DFT results

r²SCAN+rVV10 predicts that the initially bare monoclinic ZrO₂ (-111) surface after exchanging 5.3 O nm⁻² for 2 Cl apiece (1.33 nm² supercell) (remark: a rebuilt layer, which a real surface needn't reach; from a provisional projection) has a mean ICOHP per Cl–Zr bond, added Cl with 2 Zr neighbours of -3.21 eV and a mean Cl-Zr bond order (ICOBI) for added Cl bonded to 2 Zr of 0.51.
r²SCAN ΔSCF gives an In atom (neighbours O at 2.05, 2.05, 2.11, 2.24 and 2.35 Å; nearest metal Zn at 3.17 Å) in amorphous mixed oxide of indium, gallium and zinc in the atomic proportions 1:3:2 (quenched structure 4, no defects) (remark: not checked against measurements; a learned potential made the glass) an In 3d core-level shift (CLS) from the mean In binding energy in the pristine film of 0.08 eV.
RPBE predicts that the Σ39 (752)[-111] symmetric tilt grain boundary in fcc Al (remark: not checked against measurements; the work of separation may be too high) has a W_sep (work of separation) of 1.31 J m⁻².
harmonic transition-state theory on RPBE//rev-vdW-DF2 gives Ru(CH₃)F₄* + H* → RuF₄* + CH₄* on Ru(0001) a common logarithm of the rate constant of the forward reaction in s⁻¹ per site, at 200 °C and unit coverages of -1.2, a common logarithm of the rate constant of the forward reaction in s⁻¹ per site, at 300 °C and unit coverages of 1.4, a common logarithm of the rate constant of the forward reaction in s⁻¹ per site, at 400 °C and unit coverages of 3.3 and a base-10 logarithm of the per-site reverse rate constant in s⁻¹ at 300 °C and unit coverages of -3.5.
transition-state theory on RPBE//r²SCAN+rVV10 predicts that the reaction PH3(g) → PH2* + H* (dissociative adsorption; PH2 goes to the Si atom and H to the Ge atom) at the two atoms of one dimer (bare Si and bare Ge) on 2×1-reconstructed clean Si(001) (2.36 nm² supercell) (remark: r2SCAN+rVV10 missed its lab check on barriers) has a log10 of the rate coefficient in s⁻¹ for crossing the barrier out of the adsorbed state at 800 °C of 8.9 and a log10 of the rate coefficient in s⁻¹ for crossing the barrier out of the adsorbed state at 1000 °C of 9.5.
PBEsol + Boltzmann transport with electron-phonon scattering predicts that NbRh3 [Pm-3m] (remark: the same calculation in r2SCAN missed its lab check on Hall coefficients for a constant mean free path) has an ordinary low-field Hall coefficient R_H at 295 K (negative for electrons) of 3.54 ×10⁻¹⁰ m³/C and a phonon-limited μ_H(295 K) of 44 cm2/V·s.
HISS gives the O(C)–V(Si) complex in 4H-SiC [P6₃mc] (hk configuration, C(h) and Si(k) sites, total magnetic moment 1 μ_B for q = -1 and 0 μ_B for q = -2) (remark: such barriers missed their lab check, and real ones can be far lower) a classical barrier to electron trapping by the defect in charge state -1, from configuration-coordinate curves of 0.14 eV and an electron capture barrier from Marcus theory (initial charge state -1) of 0.14 eV.
r²SCAN ΔSCF on r²SCAN+rVV10 geometries predicts that a C atom (bonded to H, O and 2 C) of intact adsorbed iPrOH on fluorinated (-111) surface of monoclinic HfO₂ with 18.3 F atoms per nm² (adsorbed at a surface density of 0.76 × 10¹⁴ per cm²) (remark: its lab check passed, but had no case like this; the surface is metastable, as it has a lower form; a bond of the surface opens) has a binding energy E_b of the carbon 1s level with respect to the vacuum level of the surface without adsorbates (calibrated to one measured line) of 292.86 eV.
r²SCAN+rVV10 predicts that the reaction [C6H5N]H* + Hf(MeCp)2Me(OMe) → [C6H5N]Hf(MeCp)2(OMe)* + CH4 (Hf(MeCp)2Me(OMe) = methoxo(methyl)bis(methylcyclopentadienyl)hafnium) at a full inhibitor layer of aniline (bound by aniline → C6H6N* + ½ H2; 2.0 per nm²) on bare (110) face of tungsten (surface cell area 1.48 nm²) (remark: a spectator ligand has slipped on or left its metal) has a reacting H-C distance at the transition state of 1.36 Å, a reacting Hf-N distance at the transition state of 2.37 Å, a reacting N-H distance at the transition state of 1.36 Å and a reacting Hf-C distance at the transition state of 2.42 Å.
HSE06 ΔSCF predicts that a Si atom (bonded to 1 O at 1.70 Å and 2 Si at 2.38 to 2.39 Å; 0.0 Å from the defect's centre; 0.3 Å into the Si from the interface) at a Si dangling bond (backed by two Si and one O) (charge -1; 0.3 Å into the Si from the interface) in a stack of Si(001)–HfO₂ interface (remark: atoms' shifts narrowly missed their lab check; one small model of the interface; the frozen core made Si's shifts 12% too large in test molecules) has a Si 2p binding energy shift with respect to the same atom without the defect of -1.46 eV.
r²SCAN+rVV10//rev-vdW-DF2 predicts that Al(CH₃CH(CH₂)CH₃)F₂* → AlF₂* + CH₃CH(CH₂)CH₃* on the Al-terminated Al₃Ti(110) surface (remark: the same calculation in rev-vdW-DF2 missed its lab check; an earlier saddle may be higher; no saddle was found on the path; the top lies below the separated reactants or products) has an E_max(proposed path) − E(adsorbed reactant) of 0.51 eV and a maximum energy along the proposed reaction path, relative to the gas-phase reactant of -1.71 eV.
HSE06 hybrid DFT gives Asᵢ in alpha-Si₃N₄ (remark: a lower state may be missing; the host's gap may be too narrow; this method missed its lab check) a (0/-) charge transition level above the VBM of 3.41 eV and a (0/-) charge transition level below the CBM of 2.73 eV.
rev-vdW-DF2 predicts that SiHF* dissociation to SiF* + H* at the (211) surface of iridium (remark: not checked against measurements) has a reaction energy for separately adsorbed reactants and products of -1.62 eV.
r²SCAN+rVV10 gives the reaction Si-O + H2O → Si-OH + H-O of one molecule with one Si-O bond in non-crystalline La₂Si₂O₇ (one representative site: d(Si–O) = 1.6 Å, attacked Si neighbors 4 O, leaving O neighbors 1 Si + 2 La, ∠Si–O–X = 124°, 134° from this bond) (remark: not checked against measurements; a learned potential made the glass; other bonds change too; the search is unsure in glasses with a metal) an energy of the pre-reaction complex relative to the gas-phase molecule and the bare glass of -0.69 eV.
HSE06//r²SCAN+rVV10 predicts that the reaction H(g) → H(surface) on initially bare amorphous-phase InGaZnO₄ after a surface uptake of 3.4 × 10¹⁴ H atoms/cm² (1.16 nm² supercell) (remark: not checked against measurements; a rebuilt layer, which a real surface needn't reach; one patch of a glass that a learned potential made) has an average ΔE of reaction over the coverage range from zero to the present coverage of -3.10 eV.
ωB97M-V with measured sublimation enthalpies and rev-vdW-DF2's formation energy of the solid gives the reaction Ru(C6H6)(chd)(g) + SiCl4(g) + H2(g) → RuSi(s) + 2 C6H6(g) + 4 HCl(g) (chd: 1,3-cyclohexadiene) (remark: this method missed its lab check) a ΔH(298 K) of reaction of 0.42 eV.
B2GP-PLYP-D3(BJ)//ωB97X-D3(BJ) gives the gas-phase dissociation AlMe(NHMe) → Al(NHMe) + CH3 (remark: not checked against measurements) a bond cleavage energy at 0 K of 1.67 eV.
DD-RSH-CAM predicts that Feᵢ in c-BN (remark: a lower state may be missing; this method missed its lab check on levels) has an emission linewidth at room temperature for electron capture by the +2 charge state of 0.73 eV.
transition-state theory on optB88-vdW//r²SCAN+rVV10 predicts that the reaction HfCp2Cl2 → Hf(C5H5)2Cl* + Cl* (HfCp2Cl2 = dichlorobis(cyclopentadienyl)hafnium) on OH-terminated amorphous Al₂O₃ (7.2 OH nm⁻²) (1.11 nm² supercell, gas pressure 10 Pa) (remark: r2SCAN+rVV10 missed its lab check on sticking probabilities; one patch of a glass that a learned potential made; the product can fall back, so it assumes a further step that takes 1 s; the product isn't quite the equation's; the slab has a lower form) has a base-10 logarithm of the per-site net rate in s⁻¹ at 150 °C, assuming no competing reactions of 0.6, a base-10 logarithm of the per-site net rate in s⁻¹ at 250 °C, assuming no competing reactions of -0.7, a base-10 logarithm of the per-site net rate in s⁻¹ at 350 °C, assuming no competing reactions of -2.9 and a base-10 logarithm of the per-site net rate in s⁻¹ at 450 °C, assuming no competing reactions of -4.5.
RPBE on rescaled r²SCAN geometries predicts that mode I cleavage on (111) in RhAl [Pm-3m] (cleaved with a step, in-plane cell dimensions 4.21 × 7.29 Å) (remark: not checked against measurements) has a Griffith work of fracture after relaxation (both fracture surfaces together, lowest-energy structure identified by r2SCAN) of 3.94 J m⁻².
vdW-DF2 predicts that adsorbed N atom on the bare (0001) surface of cobalt (adsorbate surface density 1.19 × 10¹⁸ m⁻²) (remark: the same calculation in r2SCAN+rVV10 missed its lab check) has an adsorption energy (negative if bound) of -4.94 eV and an adsorption energy referenced to half a gas-phase N₂ molecule of 0.18 eV.
LC-ωPBE-D3(BJ)/SMD//B3LYP-D4 with no outer waters predicts that the aqueous equilibrium [Zr(OH)4(H2O)2] + H2O2 ⇌ [Zr(O2)(OH)2(H2O)2] + 2 H2O (ligand, in any protonation state: peroxide) (remark: not checked against measurements, and ωB97M-V/SMD's mean absolute error on binding constants is 8.1 log units) has a log K at 25 °C of 1.9.
r2SCAN meta-GGA predicts that an In atom (bonded to 4 O and 1 H; to 5 O without the defect; 1.90 Å from the defect) at an O vacancy holding two H (charge +2; as one H on metal and a hydroxyl; the missing O was bonded to 1 In and 3 Zn; nearest metals Zn at 2.0 Å, Zn at 2.0 Å, In at 2.1 Å, Zn at 2.4 Å and Zn at 3.6 Å) in amorphous mixed oxide of indium, gallium and zinc in the atomic proportions 1:1:2 (remark: such values missed their lab check, which had only other elements; a learned potential made the glass) has a C_Q(¹¹⁵In) of 192 MHz and an asymmetry parameter of the nuclear quadrupole interaction of 0.64.
ωB97M-V without VV10//ωB97X-D3(BJ) gives gaseous Cu(nacnac)(CO) (name: carbonyl(N,N'-dimethyl-2,4-pentanediiminato)copper) a dipole moment of 0.24 D.
rev-vdW-DF2 gives CH2CCCCH2 adsorbed on Co/Si-terminated CoSi2(110) (remark: this method missed its lab check) an adsorption energy E_ads (negative = bound) of -3.30 eV and a formation energy relative to CH₄(g) and H₂(g) of 5.85 eV.
r²SCAN on r²SCAN+rVV10 geometries predicts that a surface Ni atom (bonded to 6 Al and 4 Ni, and to Cl of the adsorbate; 0.2 Å below the adsorbate-free surface's top heavy atom; one of 2 alike) beside reacted Si2Cl6 (split into Cl5Si2 (on Ni) and Cl (on Al and Ni)) on bare NiAl(110) (coverage 1.08 per nm²) (remark: other products may be lower) has a ground-state q_Bader(Ni) of -1.39 e and a final-state partial charge on Ni from Bader analysis, including the charge of the core hole of -0.61 e.
HSE06 on r²SCAN+rVV10 geometries predicts that BaTiO₃ (perovskite) (coherent (111) epitaxy on SrRuO₃, no misfit relaxation, film symmetry R3m) (remark: not checked against measurements) has a theoretical band gap of 3.6 eV.
HSE06 on r²SCAN geometries predicts that an O atom (bonded to 2 Ga and 1 Zn; 2.87 Å from the defect) at an O vacancy holding one H (charge +1; as H on metal; the missing O was bonded to 3 Ga; nearest metals Ga at 1.8 Å, Ga at 2.3 Å, Ga at 2.8 Å, Ga at 3.0 Å and Ga at 3.1 Å) in amorphous mixed oxide of indium, gallium and zinc in the atomic proportions 1:4:1 (remark: such values missed their lab check; a learned potential made the glass) has a NQCC C_Q for ¹⁷O of 5.78 MHz.
r2SCAN meta-GGA predicts that the C(Si)–Liᵢ complex in alpha-quartz SiO₂ [P3₂21] (charge 0, C1 symmetry, local vibrational mode: the 3rd highest of 3, in a phonon gap) (remark: its lab check passed, but had no case like this; may lie within the host's longitudinal optical band) has a harmonic vibrational wavenumber of 891 cm-1 and a harmonic wavenumber ν̃ with the defect's carbon-12 atom replaced by carbon-13 of 886 cm-1.
RPBE + Boltzmann transport with electron-phonon scattering gives B2 ScCu [Pm-3m] (remark: the same calculation in r2SCAN missed its lab check on Hall coefficients for a constant mean free path) an ordinary low-field Hall coefficient R_H at 295 K (negative for electrons) of 0.400 ×10⁻¹⁰ m³/C and a phonon-limited μ_H(295 K) of 2.1 cm2/V·s.
r²SCAN on HSE06 geometries gives a vacancy of N in Si2N2O [Cmc21] (charge -2, spin 1/2, about C1 symmetry, nucleus: Si with 1 O at 1.68 Å, 2 N at 1.78 to 1.82 Å and 1 Si at 2.36 Å, 2.36 Å from the atom with the most spin) a spin density integrated over the atom's Voronoi cell of 0.136 electrons.
rev-vdW-DF2 gives the reaction Mo((CH3)3CN)2* → Mo(CH3C(CH2)(CH3)N)((CH3)3CN)* + H* on Mo/N-terminated β-Mo2N(001) a TS C···H distance (bond cleavage) of 1.61 Å, an abs(ν_imag) at the TS, rigid slab of 1011 cm-1, a Q_ads^TS (Bader, net) of -1.16 e and an E_ZPE(TS) − E_ZPE(IS) of -0.16 eV.